DFT results

- FeSO4 [#31], (100) face, 8.9 Å thick: GAM (remark: not the ground state; doubtful: it includes the strain energy of another functional's geometry) surface energy 0.34 J/m2
- Cr2Ag2SbS6 [C2/m], (010) surface, 10.7 Å film: DFT-LDA (remark: doubtful: it includes the strain energy of another functional's geometry) surface energy 0.65 J/m2
- FrRb4H5 [#71], (100) face, 8.5 Å thick: PET-MAD-S 1.6 (machine-learned potential) surface energy 0.25 J/m2
- CsRbPdSe2 [Imm2], (010) surface, 15.2 Å film: HSE06 hybrid DFT surface energy 0.38 J/m2
- ZnAl3 [#123], (110) face, 8.0 Å thick: PET-OMat-S (machine-learned potential) surface energy 0.86 J/m2
- La5As4Bi [#139], (110) face, 9.3 Å thick: r2SCAN meta-GGA surface energy 0.57 J/m2
- FeNi4Al [#12], (100) face, 3.8 Å thick: HSE06 hybrid DFT (remark: doubtful: it includes the strain energy of another functional's geometry) surface energy 1.87 J/m2
- PdCuIn4 [I422], (100) surface, 9.9 Å film: PET-OMAD-S (machine-learned potential) surface energy 0.83 J/m2